{"formula": "CoFe", "sg": "Fd-3m", "xc": "PBEsol", "net moment [μB/atom]": 2.08, "expt.": "CoFe (ordered CsCl type, Pm-3m): saturation moment per atom 2.5 μB (298 K, atomically ordered, approximate value)"}
{"formula": "Co3Ni5B4", "sg": "Amm2", "xc": "PBEsol", "net moment [μB/atom]": 0.15}
{"formula": "WVO4 (tungsten vanadium oxide)", "sg": "Cmmm", "case": "+0.5% [010] uniaxial strain", "xc": "PBE", "net moment [μB/atom]": 0.35}
{"formula": "VNbO4 (vanadium niobium oxide)", "sg": "Cmmm", "xc": "PBE", "net moment [μB/atom]": 0.30}
{"formula": "Cs2AgCrCl6 (cesium silver chromium chloride)", "sg": "P-3m1", "case": "ε = +2% along [11-20], all other strain components zero", "xc": "HSE06", "net moment [μB/atom]": 0.30}
{"formula": "LiCoZr2F11 (lithium cobalt zirconium fluoride)", "sg": "C2/m", "xc": "r2SCAN", "net moment [μB/atom]": 0.20}
{"formula": "CdCoO2 (cadmium cobalt oxide)", "sg": "R-3m", "case": "-3.6% (11-20) biaxial strain", "xc": "r2SCAN", "net moment [μB/atom]": 0.75}
{"formula": "VSiCSn", "sg": "P3m1", "xc": "PBEsol", "net moment [μB/atom]": 0.77}
{"formula": "Y2NiSi4O12", "sg": "C2/m", "xc": "PBE+U", "net moment [μB/atom]": 0.10}
{"formula": "Ba2CoP2O8", "sg": "C2/m", "xc": "r2SCAN", "net moment [μB/atom]": 0.00}
{"formula": "SrBiFeMnO6", "sg": "R3", "case": "-4.5% uniaxial strain along [0001], other dimensions held", "xc": "PBE", "net moment [μB/atom]": 0.80}
{"formula": "MnSe (manganese selenide)", "sg": "F-43m", "case": "AFM, alternating (111) planes", "xc": "AM05", "net moment [μB/atom]": 0.00}